DFT results

| crystal | symmetry | method | heat of formation [eV atom⁻¹] |
|---|---|---|---|
| GaInSc6N8 | C2, #5 | PET-MAD-S 1.6 (machine-learned potential) | -1.66 |
| Pt3B2 | R-3c, #167 | r2SCAN+SOC | -0.21 |